Simulation summary

| formula | space group | theory | result |
|---|---|---|---|
| SrHgPb | P63mc | r²SCAN | mean Bader basin volume (Sr) 21.0 Å³; mean Bader basin volume (Hg) 33.4 Å³; mean Bader basin volume (Pb) 37.1 Å³ |
| K3HS2O8 | C2/c | r²SCAN | mean Bader charge (K) 0.90 e; mean Bader charge (H) 0.64 e; mean Bader charge (S) 4.05 e; mean Bader charge (O) -1.43 e |
| Hf2CuGe4 | Cmcm | r²SCAN | shear modulus 79.5 GPa; Young's modulus 197 GPa; Poisson ratio 0.24; density 10 g/cm³; hydrostatic bulk modulus 126 GPa; universal anisotropy index 0.25 |
| Y4Ni3Ag | Pmm2 | r²SCAN | nearest neighbours (Ni–Ni) 2.63 Å; nearest neighbours (Ni–Ag) 2.70 Å; nearest neighbours (Y–Ni) 2.76 Å |
| Mn3Fe2RhAs3 | Amm2 | r²SCAN | mean Bader basin volume (Mn) 11.1 Å³; mean Bader basin volume (Fe) 11.9 Å³; mean Bader basin volume (Rh) 16.6 Å³; mean Bader basin volume (As) 17.2 Å³ |
| Sc4V2Sn3C3 | C2/c | r²SCAN | nearest neighbours (V–C) 2.04 Å; nearest neighbours (Sc–C) 2.26 Å; nearest neighbours (Sn–Sn) 3.01 Å |
| RaFeF6 | C2/m | r2SCAN+U | mean electron effective mass 2.90 electron masses |
| Zr3PdPt2Al3 | P-62m | r²SCAN | reflectance (450 nm) 52 %; reflectance (550 nm) 57 %; reflectance (633 nm) 59 %; reflectance (650 nm) 58 % |